- FeIr₂Al₃ in P4/mmm, tetragonal: AM05 formation energy per atom -0.75 eV per atom
- Cr₂CuN in Pmmn, orthorhombic: DFT-HSE06 (remark: doubtful: it includes the strain energy of another functional's geometry) formation energy per atom 0.51 eV per atom
- Ba₃Au₂Hg₂Sb₄ in P3̄m1, trigonal: DFT-r2SCAN formation energy per atom -0.82 eV per atom
- Ta2SnS4Se2 in P3m1: r2SCAN+D3(BJ) formation energy per atom -0.79 eV per atom
- Ti₃Ni₃PtAs₄ in Cm, monoclinic: DFT-PBEsol formation energy per atom -0.70 eV per atom
- TaCl3Br in C2/m: rVV10 formation energy per atom -1.45 eV per atom
- Al₂B₃P₄As in R3m, rhombohedral: SCAN (remark: doubtful: it includes the strain energy of another functional's geometry) formation energy per atom -0.29 eV per atom
- Ti₂Ta₂CoAl₇ in Imm2, orthorhombic: SOGGA (remark: doubtful: it includes the strain energy of another functional's geometry) formation energy per atom -0.32 eV per atom
- V2Fe in P-3m1: RPA@r2SCAN (remark: doubtful: it includes the strain energy of another functional's geometry) formation energy per atom -0.03 eV per atom
- CrV₂MoN₄ in P3m1, trigonal, P3m1 atomic arrangement with 4% mixed pairs: TPSS (remark: doubtful: it includes the strain energy of another functional's geometry) formation energy per atom -0.83 eV per atom
- MnGe in P6/mmm, hexagonal, ferromagnetic order: DFT-r2SCAN formation energy per atom -0.11 eV per atom
- Ge₅S₆ in C2/m, monoclinic: DFT-PBEsol formation energy per atom -0.27 eV per atom
- ZnPbH6 in R-3m: DFT-r2SCAN formation energy per atom 0.60 eV per atom
- Hf₂V₂SiGe in Cmcm, orthorhombic: MACE-MPA-0 (machine-learned potential) formation energy per atom -0.65 eV per atom
- Zr6Al2PN in C2/m: DFT-r2SCAN formation energy per atom -0.96 eV per atom
- IrRu8 in I4/mmm: AM05 (remark: doubtful: it includes the strain energy of another functional's geometry) formation energy per atom 0.08 eV per atom